{"formula": "(100)-oriented ordered Hf0.75Ti0.25Si surface", "sg": "Pm", "case": "HfSi-terminated, with HfSi and Hf beneath", "xc": "r2SCAN meta-GGA", "work function [eV]": 3.7}